* RbNaH₂Cl₄ (I422, #97): mTASK conduction-band effective mass 1.64 m_0
* SiGeN₂O (P1, #1), (001) in-plane biaxial strain of +0.75%: DFT-r2SCAN average volume per atom 12 Å³/atom
* PtPd (I4₁/amd, #141): WC density of states within about 0.2 eV of the Fermi energy 1.954 states/eV per atom, average vF 2.791 10⁵ m/s
* Cs₃HF₂ (P3̄m1, #164): PET-MAD-S 1.6 (machine-learned potential) E_f -2.0 eV/atom
* Nb₄Co₃Ir₅ (P2/m, #10): PET-OMat-S (machine-learned potential) largest normal-mode wavenumber at the simulation cell's Brillouin-zone center 333.9 cm^-1
* Li₂MgZnN₂ (R3m, #160): LMBJ calculated lowest direct bandgap 2.670 eV
* BiRhI₆ (C2, #5), -0.75% uniaxial deformation along [100]: rVV10 lowest zone-centre optic mode frequency (negative when imaginary) 20.36 cm^-1
* Sr₂Al₃ (Fdd2, #43): optB88-vdW density of states within about 0.2 eV of the Fermi energy 0.588 states/eV per atom
* Ca4BaTe5 (I4/mmm): DFT-HSE06 calculated lowest direct bandgap 2.215 eV
* CsCl-type ruthenium aluminide, applied [001]–[110] shear of +1.5%: LAK density of states within about 0.2 eV of the Fermi energy 0.788 states/eV per atom, average vF 5.635 10⁵ m/s, E_strained − E_unstrained 1.205 meV per atom, σ_shear 1.898 GPa
* W₂ZrTiN₄ (P3m1, #156): DFT-PBEsol lowest zone-centre optic mode frequency (negative when imaginary) 64.98 cm^-1, phonon resistivity ρph perpendicular to c at room temperature 42.16 uOhm cm, phonon resistivity ρph parallel to c at room temperature 212.0 uOhm cm, electron-phonon mass enhancement parameter λ 0.811, electron MFP at room temperature 2.569 nm
* Sc₂Co₃Ir₃B₄ (Cmmm, #65): DFT-HSE06 (remark: doubtful: it relaxed to a cell whose proportions differ from the given one's by over 8%) calculated band gap 0.0 eV
* HgBe₃S₂Se₂ (Pmm2, #25), (001) in-plane biaxial strain of -1.6%: DFT (LDA) E_strained − E_unstrained 3.497 meV per atom, direction-averaged in-plane stress σip (positive for tension) -1.984 GPa
* Li₃ClI₂ (Imm2, #44): PET-OMat-S+D3(BJ) (machine-learned potential) Hill-averaged shear modulus GH 6.36 GPa, isotropic Young's modulus in the Voigt–Reuss–Hill (VRH) scheme 17.25 GPa, Poisson's ratio νH in the Hill approximation 0.357, longitudinal acoustic velocity (polycrystalline average) 2.975 km s⁻¹, transverse acoustic velocity vT in polycrystalline form 1.404 km s⁻¹, Debye temperature derived from elastic moduli 157.6 K
* Pb₅S₄Se (I4/mmm, #139): DFT-HSE06 E_f -0.6 eV/atom
* ScTiSnN (P6̄m2, #187): DFT-PBEsol bulk modulus B0 136 GPa
* Cs4BeP2 (R-3m): r²SCAN+D3(BJ)-ATM (remark: without LO-TO splitting) ω_max(Γ) 867 cm^-1
* Cd₃Zn₂Se₂S₂Te (Imm2, #44): optPBE-vdW average volume per atom 27 Å³/atom
* KIBr₂ (P6₃/mmc, #194): SevenNet-l3i5 (machine-learned potential) average volume per atom 49 Å³/atom
* AgInSn₂ (Pmm2, #25): DFT-HSE06 (remark: doubtful: it relaxed to a cell whose proportions differ from the given one's by over 8%) average volume per atom 24 Å³/atom
* Bi3S3O2 (I4/mmm), -3% uniaxial strain along [100]: PET-OMAD-S+D3(BJ) (machine-learned potential) E_strained − E_unstrained 4.472 meV per atom, uniaxial stress σ (positive in tension) -2.539 GPa
* Sn₃Si₅ (R3m, #160): DFT-PBEsol density of states within about 0.2 eV of the Fermi energy 0.195 states/eV per atom, Hill-averaged shear modulus GH 26.53 GPa, isotropic Young's modulus in the Voigt–Reuss–Hill (VRH) scheme 69.63 GPa, elastic stiffness coefficient c11 90.23 GPa, elastic stiffness coefficient c12 41.75 GPa, elastic stiffness coefficient c13 42.72 GPa
* In₄TeSe₂S (Pm, #6): r²SCAN+D3(BJ) E_f -0.6 eV/atom
* NbO (P4/nmm), on the lattice of VO: DFT-r2SCAN mean NN distance 2.065 Å, average Nb-site bond length (6 nearest neighbors) 2.112 Å
* Zn₃HgSSeTe₂ (Cm, #8): PET-OMAD-S (machine-learned potential) Hill-averaged shear modulus GH 21.46 GPa, isotropic Young's modulus in the Voigt–Reuss–Hill (VRH) scheme 56.85 GPa, largest normal-mode wavenumber at the simulation cell's Brillouin-zone center 290.0 cm^-1, energy relative to the composition-weighted average of Hg₄SSeTe₂ and Zn₄SSeTe₂ in their I4̄2m forms 5.465 meV per atom, Poisson's ratio νH in the Hill approximation 0.324, longitudinal acoustic velocity (polycrystalline average) 3.659 km s⁻¹
* Sn₂PbSSeTe (I4mm, #107): r²SCANh+SOC calculated band gap 0.2 eV
* Ca₄PAsI₂ (P2/m, #10): DFT-HSE06 average volume per atom 31 Å³/atom
* Zr2Fe (Cmcm): DFT-r2SCAN magnetic moment 0.3 μB/atom
* LiScSSe (P3m1, #156): WC conduction-band effective mass 1.01 m_0
* Sr3Ca3Pt3Ag2Au (C2), +2.4% biaxial strain in the (100) plane: DFT-PBEsol lowest zone-centre optic mode frequency (negative when imaginary) 48.52 cm^-1
* AuInS2 (R-3m): PET-MAD-S 1.6+D3(BJ) (machine-learned potential) elastic stiffness coefficient c11 79.54 GPa, elastic stiffness coefficient c12 37.41 GPa, elastic stiffness coefficient c13 50.84 GPa, elastic stiffness coefficient c33 250.5 GPa, elastic stiffness coefficient c44 1.75 GPa
* AgCu2AsTe4 (I-42m): DFT-r2SCAN unit cell dimension a 6.162 Å, length of lattice vector c 11.81 Å, ρ_calc 6.077 g/cm3, mean NN distance 2.593 Å, shortest Te nearest-neighbour distance 2.551 Å, distance from tellurium to the furthest atom in its first coordination sphere 2.771 Å